According to r2SCAN meta-GGA, SrBaTe$_{2}$O$_{6}$ (space group #6) (remark: doubtful: it includes the strain energy of another functional's geometry) has an energy of mixing ΔE$_{mix}$ (reference states: BaTeO$_{3}$ and SrTeO$_{3}$, both in space group P21/m) of 7.676 meV per atom.